r²SCAN predicts that an O atom (bonded to 1 In, 1 Ga and 1 Zn; 3.25 Å from the defect) at interstitial H (charge +1; as a hydroxyl; nearest metals Zn at 2.4 Å, Zn at 2.4 Å, In at 2.6 Å, Zn at 2.8 Å and Zn at 2.9 Å) in amorphous In-Ga-Zn oxide (In:Ga:Zn = 3:1:1) (remark: such values missed their lab check; a learned potential made the glass) has a quadrupole coupling C_Q of ¹⁷O of 4.31 MHz and a field-gradient asymmetry η of 0.81. PBE0-D3(BJ)//ωB97X-D3(BJ) gives an intermediate of the gas-phase reaction MoOF4 + Si(NH2)3 → MoF4 + Si(O)(NH2)3 (doublet, with both the old and the new bonds; second reactant: a molecular model of a K centre, which is a threefold Si with an unpaired electron; surface modeled: silicon nitride) (remark: not checked against measurements) an enthalpy at 298 K relative to the separated reactants of -288.1 kJ/mol. PBEsol gives the band of the antisymmetric C-H stretch of CH3 bonded to Si (2 modes per cell) at the reacting site after the step SiH3CH3(g) → SiH2CH3* + H* (at neighbouring atoms of two dimers in one row (bare Ge and bare Ge)) on clean Si(001)-2×1 (2.4 nm² cell) (remark: the product may have lower forms) a mean length of the stretching bonds of 1.104 Å. rev-vdW-DF2//r2SCAN+rVV10 gives TiCl4 adsorbed on a full inhibitor layer of bis(dimethylamino)dimethylsilane (bound by SiMe2(NMe2)2 → SiC4H12N* + C2H6N*; 1.1 per nm²) on clean (100) surface of TiN (1.78 nm² cell) (remark: not checked against measurements) a molecular adsorption energy (negative if bound) of -2.52 eV. LAK on r2SCAN geometries predicts that an In atom (bonded to 6 O; 3.94 Å from the defect) at an O vacancy (charge 0; the missing O was bonded to 4 In; nearest metals In at 1.8 Å, In at 2.0 Å, In at 2.6 Å, In at 3.0 Å and In at 3.7 Å) in amorphous In2O3 (a-In2O3) (remark: such values missed their lab check, which had only other elements; a learned potential made the glass; it may ionize in a larger cell) has a quadrupole coupling C_Q of ¹¹⁵In of -172 MHz. r2SCAN+rVV10 predicts that one W atom on free-standing monolayer h-BN with a four-atom hole (one N and its three neighbours) whose 6 rim atoms each carry one H (where it lands) has a Bader charge of W of 0.08 e, a Hirshfeld moment of W of 5.51 μB, a net spin moment of 6 μB and a shortest W-B distance of 2.90 Å. ωB97M-V//ωB97X-D3(BJ) predicts that gaseous Si(OEt)2 (name: diethoxosilicon) (remark: more diffuse functions might bind the anion more; the ion is at best metastable) has a Si 3p share of the extra electron's orbital in the relaxed anion of 79 %, a O 2p share of the extra electron's orbital in the relaxed anion of 9 %, a share of the extra electron's orbital in the relaxed anion that lies outside the free atoms' occupied shells of 10 % and a root-mean-square radius of the extra electron's orbital in the relaxed anion of 2.6 Å. r²SCAN gives Al at the Σ9 (221)[1-10] symmetric tilt grain boundary in fcc Cu (substituting for Cu, 2.61 solute atoms per nm²) (remark: the solute's site lies off the boundary plane) a shortest Al-Cu distance of 2.51 Å, a Bader charge of the Al solute of 1.68 e and an expansion normal to the boundary, relative to the clean one of 0.04 Å.